Calculated properties

Within ωB97M-V//ωB97X-D3(BJ), the gas-phase dissociation ZrCl2(NMe2)2⁻ → ZrCl2(NMe2) + NMe2⁻ (remark: not checked against measurements) is found to have a 0 K dissociation energy of 3.86 eV. Within ωB97M-V//ωB97X-D3(BJ), the gas-phase dissociation InMe2(SiMe3)⁻ → InMe2 + SiMe3⁻ (remark: not checked against measurements) is found to have a 0 K dissociation energy of 2.23 eV.